According to diffusion Monte Carlo on cohesion (with LDA's fixed nodes, against r²SCAN), lithia in Fm-3m has a cohesive energy correction ΔE_coh from diffusion quantum Monte Carlo of 0.05 eV atom⁻¹. At the diffusion Monte Carlo on cohesion (with LDA's fixed nodes, against r²SCAN+rVV10) level, Zr(HPO₄)F₂ in P-1 shows a cohesive energy correction ΔE_coh from diffusion quantum Monte Carlo of -0.09 eV atom⁻¹. According to diffusion Monte Carlo on cohesion (with LDA's fixed nodes, against r²SCAN), B₂AsP in I-42d has a cohesive energy correction ΔE_coh from diffusion quantum Monte Carlo of -0.03 eV atom⁻¹. At the diffusion Monte Carlo on cohesion (with LDA's fixed nodes, against r²SCAN) level, Si₂O₃F₂ in P6mm shows a cohesive energy correction ΔE_coh from diffusion quantum Monte Carlo of 0.06 eV atom⁻¹. According to diffusion Monte Carlo on cohesion (with LDA's fixed nodes, against r²SCAN), SrCa₄O₅ in I4/m has a cohesive energy correction ΔE_coh from diffusion quantum Monte Carlo of -0.19 eV atom⁻¹. According to diffusion Monte Carlo on cohesion (with LDA's fixed nodes, against r²SCAN), Be₃₇Si₅P₂₆ in C222 has a cohesive energy correction ΔE_coh from diffusion quantum Monte Carlo of -0.23 eV atom⁻¹. According to diffusion Monte Carlo on cohesion (with LDA's fixed nodes, against r²SCAN), tetraboron carbide in Cmc2₁ has a cohesive energy correction ΔE_coh from diffusion quantum Monte Carlo of -0.13 eV atom⁻¹. At the diffusion Monte Carlo on cohesion (with LDA's fixed nodes, against r²SCAN) level, ScBe₃AlC₃ in R3m shows a cohesive energy correction ΔE_coh from diffusion quantum Monte Carlo of -0.23 eV atom⁻¹.